formula; system; method; length of the newly formed F-Hf bond in the product [Å]; length of the newly formed S-O bond in the product [Å]
m-HfO₂(1̄11), clean surface; ligand transfer O* + SF4 → O-SF3* + F*, which hands F to a top Hf atom (originally bonded to 6 O), simulation cell with a 1.31 nm² cross-section parallel to the surface; r2SCAN+rVV10; 1.95; 1.70